Calculated properties

LC-ωPBE-D3(BJ)/SMD//B3LYP-D4 predicts that the aqueous cleavage of the Si-O bond of SiH3-OH by HF (3 further explicit waters, etchant at 1 mol/L, associative path) (remark: this method missed its lab check) has a ΔG(IM2) relative to isolated reactants (adduct, T = 25 °C) of 9.6 kJ/mol and a relative Gibbs energy of the post-reaction complex (25 °C, separated reactants as zero) of 15.1 kJ/mol.